Simulation summary

1. PtErSb (space group F-43m, cubic): r2SCAN+SOC (remark: The undoped crystal's own electrons and holes change the coefficient by 10 μV/K or more up to 10¹⁸ per cm³ at 300 K, up to 10¹⁹ at 600 K and up to 10¹⁹ at 900 K, and the second set's often at heavier doping and lower temperature too. Those values hang on the gap, and on giving electrons and holes the same relaxation time. In the DFT code and without spin-orbit coupling, HSE06 gives these bands a gap of 0.67 eV) intrinsic thermopower at 300 K with a scattering rate proportional to the density of states -163 μV K⁻¹, intrinsic thermopower at 600 K with a scattering rate proportional to the density of states -94 μV K⁻¹, intrinsic thermopower at 900 K with a scattering rate proportional to the density of states -77 μV K⁻¹